With HSE06, we obtain for a bismuth-for-mercury substitution (3-fold site) in triclinic Sn2Hg3Cs2S8 [P-1] (1 out of 6) a calculated width of the largest electronic gap close to E_F of 1.893 eV and a calculated HOMO-LUMO gap of 0.000 eV.